Simulation summary

an extra Mo atom in amorphous SiOₓ with x = 1.75 (charge 0, mean over cells' lowest sites) was studied in DD-PBE0 on r2SCAN geometries (remark: not checked against measurements; the glass is a bond-switching model), where its solution energy (against a free Mo atom) equals -0.65 eV.
Within RPBE on r2SCAN geometries, interstitial Rh in Ta [P42/mnm] (remark: not checked against measurements) is found to have a solution energy (against bulk Rh) of 1.68 eV.
Within r2SCAN meta-GGA, interstitially incorporated Ag in amorphous HfSiO$_{4}$ (charge -1, Fermi level at mid-gap, mean over cells' lowest sites) (remark: not checked against measurements; a learned potential made the glass) is found to have a solution energy (against bulk Ag) of 2.88 eV and a solution energy (against a free Ag atom) of 0.01 eV.
Within PBEsol on r2SCAN geometries, interstitially incorporated Rh in amorphous HfAl$_{2}$O$_{5}$ (charge +2, Fermi level at mid-gap, mean over cells' lowest sites) (remark: not checked against measurements; a learned potential made the glass; the glass settled further in some cells) is found to have a solution energy (against bulk Rh) of 3.30 eV and a solution energy (against a free Rh atom) of -3.38 eV.
Br bound to the Ru vacancy in tetragonal Ru$_{2}$Al$_{3}$ [I4/mmm, #139] (Br next to 4 Ru and 5 Al, one Al atom moved from its own site to a site of Ru, including the vacancy's formation, Br taken from Br2 gas, removed Ru referred to the pure element) was studied in r2SCAN meta-GGA (remark: not checked against measurements), where its solution energy (without zero-point energy) equals 4.44 eV and its solution energy (with zero-point energy) equals 4.47 eV.
A Mg interstitial in cubic trinickel silicide [Pm-3m, #221] was studied in r2SCAN meta-GGA (remark: not checked against measurements; it pushes an atom of Ni off its site), where its solution energy (against bulk Mg) equals 4.17 eV.
Within PBEsol on r2SCAN geometries, a single Ga impurity atom in densified SiO$_{2}$ glass (charge +1, Fermi level at mid-gap, mean over cells' lowest sites) (remark: not checked against measurements; the glass is a bond-switching model) is found to have a solution energy (against bulk Ga) of 0.97 eV and a solution energy (against a free Ga atom) of -2.10 eV.
Within r2SCAN meta-GGA, B bound to the N vacancy in hexagonal Ti$_{2}$AlN [P6$_{3}$/mmc, #194] (B next to 6 Ti, including the vacancy's formation, B taken from B2H6 with release of H2, removed N referred to the pure element) (remark: not checked against measurements) is found to have a solution energy (without zero-point energy) of 3.10 eV and a solution energy (with zero-point energy) of 2.78 eV.
Ti substituting for Pd in hexagonal palladium silicide [P-62m, #189] (the lowest of the inequivalent sites) was studied in RPBE on r2SCAN geometries (remark: not checked against measurements), where its solution energy (against bulk Ti and bulk Pd) equals 0.10 eV.
Ga on Zr's site in ZrB2 [P6/mmm] (rich limits set by the pure elements or spontaneous vacancies, ignoring other compounds) was studied in PBEsol on r2SCAN geometries (remark: not checked against measurements; may not be converged with the cell's size), where its solution energy (Zr-rich, Ga from bulk Ga) equals 5.16 eV and its solution energy (B-rich, Ga from bulk Ga) equals 1.92 eV.
Within RPBE on r2SCAN geometries, interstitially incorporated In in amorphous Ru$_{50}$Zr$_{50}$ (relaxed from the largest voids, mean over sites) (remark: not checked against measurements; a learned potential made the glass) is found to have a solution energy (against bulk In) of 0.16 eV.
La on Re's site in Re [P63/mmc] was studied in PBEsol on r2SCAN geometries (remark: not checked against measurements; may not be converged with the cell's size), where its solution energy (against bulk La) equals 3.83 eV.